intermetallic Ti$_{2}$VMo$_{5}$ (No. 139) by vdW-DF3-opt2 → N(E) within ~0.4 eV of E$_{F}$ 1.036 states/eV per atom
CaPdRuGe$_{2}$ (calcium palladium ruthenium germanide) (No. 119), neutral germanium interstitial, 25-atom simulation cell, with respect to the elemental phases by SevenNet-0 (machine-learned potential) → formation energy 1.70 eV
intermetallic Sr$_{2}$NiCu (No. 194), (10-10) facet, thickness t = 3.6 Å by HSE → N(E) within ~0.2 eV of E$_{F}$ 0.513 states/eV per atom
AlAs$_{2}$B$_{2}$P (No. 44), (100) facet, thickness t = 3.5 Å by r²SCAN → calculated energy band gap 1.79 eV